AM05 gives Sn₄Rh₂LaCa (space group P1̄) (remark: doubtful: it includes the strain energy of another functional's geometry) a mixing enthalpy with respect to Cmcm CaRhSn₂ and Cmcm LaRhSn₂ of 0.871 meV/atom.